At the r²SCAN+SOC level, a Sc5RhPd4(110) slab (P4/mmm, #123) (9.2 Å thick film) shows an E_vac − EF of 3.69 eV.